Computed values

CHCHCHC adsorbed on Ir(100)
functional: RPBE//rev-vdW-DF2
remark: the same calculation in rev-vdW-DF2 missed its lab check
formation energy (reference species: CH4(g), H2(g)): 4.61 eV

ScAl (Pm-3m), Be migration by the vacancy mechanism, on Al's site, paired with a vacancy of Al
functional: RPBE on r2SCAN geometries
remark: the same calculation in r2SCAN missed its lab check; the whole cell distorts, so it may depend on the cell's size; an upper bound
activation energy for diffusion with a frozen-in vacancy concentration: 2.46 eV

ZnInGaO4 (R3m), P on Zn's site, ordered model, charge +3, no free-carrier scattering, averaged over directions
functional: r2SCAN + T-matrix and Boltzmann transport
remark: this method missed its lab check on dopants that give free carriers; the defect's scattering is probably a little low; the real, disordered material conducts heat much less well
critical defect concentration for a 50% drop in κ_L at 300 K: 3.4e+20 cm^-3

zinc blende GaN co-doped with 8.33% Be and 8.33% Zr on the cation sites, stress-free, Ga40Be4Zr4N48 SQS supercell, one configuration
functional: DFT-PBEsol
remark: not checked against measurements
a-axis lattice parameter: 4.497 angstrom

amorphous In-Ga-Zn oxide (In:Ga:Zn = 1:3:2), O atom (bonded to 1 In and 2 Zn; 2.68 Å from the defect) at interstitial H (charge -1; as H on metal; nearest metals Zn at 1.8 Å, In at 2.0 Å, Zn at 2.6 Å, Ga at 2.8 Å and Ga at 2.9 Å)
functional: DFT (r2SCAN)
remark: not checked against measurements; a learned potential made the glass; usually not the lowest form at this charge; without the cell's charged background, about 0.2 eV higher per unit of positive charge; with the core hole its sign may differ
O 1s binding energy shift without final-state effects, relative to the O average in the defect-free film: -0.28 eV
initial-state contribution to the O 1s binding energy shift, referenced to the same atom with no defect present: -0.37 eV

amorphous SiO2 sandwiched between W(110) electrodes with 1.8 additional O atoms/nm², added Al atom (bonded to 4 O at 1.72 to 1.83 Å; 3.0 Å into the amorphous SiO2 from the electrode's outer plane) at Al on Si's site (3.0 Å into the amorphous SiO2 from the electrode's outer plane) in a stack
functional: DFT (r2SCAN)
remark: one small model of the interface; the stack has a lower, rebuilt form; includes a wider rearrangement of the stack
ground-state QTAIM charge of Al: 2.59 e
occupancy gain of the atom carrying the core hole (states within about ±1 eV of E_F): 0.04

ZnTe (F-43m) with I on 1.56% of the Te sites (2.8×10²⁰ cm⁻³), periodic array of neutral dopants, at the undoped r2SCAN+rVV10 lattice, no spin-orbit coupling
functional: TASK on r2SCAN geometries
remark: the same calculation in HSE06 missed its lab check
optical band gap widening of the undoped host with the same number of electrons in the rigid-band model: 0.432 eV
rigid-band conductivity effective mass of the pure host at the same free-electron density: 0.251 m_e
unscreened free-carrier plasma energy from rigid filling of the undoped host's conduction bands to the same electron concentration: 1.24 eV

initially unpassivated ZrN(100) with chlorine adsorbed to an areal density of 19.1 atoms/nm², reaction Cl(g) → Cl(surface), surface area of 0.84 nm² per cell
functional: RPBE//r2SCAN+rVV10
remark: not checked against measurements; a rebuilt layer, which a real surface needn't reach; its electronic state is in doubt; the slab may be too thin
mean reaction energy between zero coverage and this coverage: -3.04 eV

reactant-side complex (gas-phase ligand exchange, MoHF5 + AlH3 → MoH2F4 + AlH2F), 2S+1 = 1
functional: ωB97X-D3(BJ)
d(Mo–F) for the bond broken by the reaction: 1.91 angstrom
Mayer bond order of the Mo–F bond broken in the reaction: 0.62
d(Al–H) for the bond broken by the reaction: 1.59 angstrom
Mayer bond order of the Al–H bond broken in the reaction: 0.95
distance between the Mo and H atoms that become bonded in the reaction: 3.81 angstrom
molybdenum-hydrogen bond order from Mayer analysis for the bond that the reaction forms: 0.00

MgO (Fm-3m), Sc on Mg's site next to a vacancy of O, charge 0, spin 1/2, about C2v symmetry, nucleus: Sc with 5 O at 2.13 to 2.25 Å, part of the defect and with the most spin
functional: r2SCAN on HSE06 geometries
remark: not checked against measurements
scandium-45 quadrupole coupling constant (QCC): 6.16 MHz

the reaction Sc(Me-amd)Cp2* → Sc(CH3NC(CH3)NCH2)Cp2* + H* on Al/Sc-terminated Al3Sc(111) precovered with 2.0 (Cp) per nm², 2.03 nm² cell, Me-amd: N,N'-dimethylacetamidinate
functional: RPBE//rev-vdW-DF2
remark: any barrier to entering the layer is left out
transition-state energy referenced to the vapor-phase reactant: 1.84 eV

Au monomer on Ni(100)
functional: RPBE
remark: the same calculation in r2SCAN+rVV10 missed its lab check on barriers
ΔE_hop, easy direction: 0.457 eV

ferroelectric Pca2_1 Hf0.5Zr0.5O2(001) film sandwiched between Ti-terminated TiN(111) electrodes under short-circuit conditions, 8 cation planes thick, ordered alloy, rock-salt TiN strained to fit the film, abrupt single-domain model, polarization counted from cubic fluorite, with Sc in place of all the outermost cations and 1/2 O removed for each outermost cation at its top interface, at the top electrode
functional: TASK on r2SCAN+rVV10 geometries
remark: the same calculation in r2SCAN+rVV10 missed its lab check; electrons in the film probably pin an interface's barrier; includes any change in the interface's bonding
Φ_n(P away from electrode) − Φ_n(P toward electrode): 1.76 eV

a-GaZnO (Ga:Zn = 1:5), O atom (bonded to 1 Ga and 3 Zn; 2.95 Å from the defect) at interstitial H (charge +1; as a hydroxyl; nearest metals Zn at 2.3 Å, Zn at 2.3 Å, Zn at 2.5 Å, Zn at 2.6 Å and Zn at 2.6 Å)
functional: LAK on r2SCAN geometries
remark: such values missed their lab check; a learned potential made the glass
¹⁷O quadrupole coupling C_Q (eQV_zz/h): 3.73 MHz

hydroxylated (101) face of α-cristobalite (SiO2) bearing 4.9 Q³ silanols per nm², etch step (*NH)SiF(CH3)2 + HF(g) → *NH2 + SiF2(CH3)2(g) (HF breaking the last Si-N back bond), simulation cell of 1.63 nm²
functional: r2SCAN+rVV10
N–H distance of the newly created bond at the product geometry: 1.01 angstrom

iron monoaluminide (FeAl) (Pm-3m, no. 221), tensile loading in the [110] direction, uniaxial stress state
functional: RPBE
remark: past the first instability in r2SCAN
Cauchy stress at 7.5% tensile strain: 17.1 GPa
Cauchy stress at 10% tensile strain: 21.4 GPa
Cauchy stress at 12.5% tensile strain: 24.8 GPa
Cauchy stress at 15% tensile strain: 27.7 GPa
Cauchy stress at 17.5% tensile strain: 29.9 GPa
Cauchy stress at 20% tensile strain: 31.5 GPa

amorphous-phase Ga2O3, O atom (bonded to 3 Ga; 3.10 Å from the defect) at an O vacancy (charge +2; the missing O was bonded to 3 Ga; nearest metals Ga at 2.0 Å, Ga at 2.2 Å, Ga at 2.6 Å, Ga at 3.1 Å and Ga at 3.4 Å)
functional: HSE06 on r2SCAN geometries
remark: such values missed their lab check; a learned potential made the glass
¹⁷O quadrupole coupling C_Q (eQV_zz/h): 6.11 MHz

fluorinated monoclinic HfO2(-111) surface (18.3 F/nm²), Zr atom (bonded to 4 Cl, and to 3 F of the surface) of intact adsorbed ZrCl4, θ = 0.76 nm⁻²
functional: r2SCAN+rVV10
remark: the surface is metastable, as it has a lower form; partly dissociated, with a bond stretched by over 18%
shortest Zr-Cl bond distance: 2.32 angstrom
Zr-Cl bond length (max): 2.84 angstrom
minimum adsorbate–substrate bond length d(Zr–F): 2.17 angstrom
longest Zr–F(surf) bond length: 2.62 angstrom
height z (z = 0 at the top heavy atom of the adsorbate-free surface): 1.4 angstrom

(111) facet of CaF2, ligand transfer F* + SiHCl(CH3)2 → Cl* + SiHF(CH3)2, which hands Cl to a top Ca atom (originally bonded to 7 F), surface area of 1.52 nm² per cell
functional: HSE06-D3(BJ)//r2SCAN+rVV10
remark: r2SCAN+rVV10 missed its lab check on barriers; a barrierless path may exist; a lower path may exist
activation barrier relative to the adsorbed state: 0.56 eV
ΔE_TS (relative to the separated reactants): 0.03 eV
reverse activation energy from the adsorbed products: 1.16 eV
E_a,overall (largest rise from any state to a later one, incl. desorption): 0.56 eV

rutile germania (P4_2/mnm, no. 136), vacancy-nitrogen pair (Vac_O–N_O), charge 0, spin 1/2, about C2v symmetry, nucleus: Ge with 5 O at 1.83 to 1.87 Å, with the most spin
functional: hybrid DFT (HSE06)
remark: this charge is never the stable one
spin-up minus spin-down electron count in the atom's Voronoi cell: 0.194 electrons
atomic s spin population ρ_s (PAW sphere): 0.042 electrons
l = 1 component of the spin population in the atom's PAW sphere: 0.037 electrons
d-projected spin magnetization within the atom's PAW sphere: 0.011 electrons

β-Si3N4(0001) with 6.0 NH2 and 6.0 NH per nm², band of the antisymmetric C-H stretch of CH2 bonded to C and N (mixed with the C-H stretch of CH3 bonded to N; 2 modes per cell) at the reacting site after the step N-Hf(NH2)(NEtMe)2* + NH3 → N-Hf(NH2)2(NEtMe)* + HNEtMe (earlier: Hf(NEtMe)4 binds at N-H and loses NEtMe as HNEtMe, then NH3 replaces the grafted group's NEtMe with NH2, releasing HNEtMe), 1.5 nm² cell
functional: rev-vdW-DF2
remark: not checked against measurements; the product may have lower forms
out-of-plane IR intensity per cell: 66 km/mol

dissociation of adsorbed Ta(CH3)(NH2)Cl2 to adsorbed Ta(CH3)Cl2 and NH2 on N-terminated ε-TaN(10-11)
functional: harmonic transition-state theory on rev-vdW-DF2
remark: this method missed its lab check on barriers
log10(k_f/s⁻¹) at 200 °C: 5.3
log10(k_f/s⁻¹) at 300 °C: 6.8
log10(k_f/s⁻¹) at 400 °C: 7.8
lg(k_rev/s⁻¹) at 300 °C, site-normalised, unit coverages: 1.4

clean (0001) surface of ruthenium, surface Ru atom (bonded to 9 Ru, and to C and Hf of the adsorbate; 0.1 Å above the adsorbate-free surface's top heavy atom; one of 2 alike) beside intact adsorbed HfCp2Me2, θ = 0.99 nm⁻²
functional: RPBE ΔSCF on r2SCAN+rVV10 geometries
remark: its lab check passed, but had no case like this; partly dissociated, with a bond stretched by over 18%
Ru 3d5/2 binding energy (referenced to the Fermi level, calibrated to one measured line): 279.71 eV
E_B(Ru 3d5/2) − E_B(substrate Ru 3d5/2): -0.29 eV

4H-silicon carbide (P6_3mc, no. 186), fluorine-scandium pair (F_i–Sc_Si), 4H polytype, charge -1, spin 1/2, on the quasi-cubic site of Si, about C1 symmetry, nucleus: Si with 4 C at 1.87 to 1.89 Å, 4.38 Å from the atom with the most spin
functional: r2SCAN on HSE06 geometries
remark: this charge is never the stable one
spin-up minus spin-down electron count in the atom's Voronoi cell: 0.017 electrons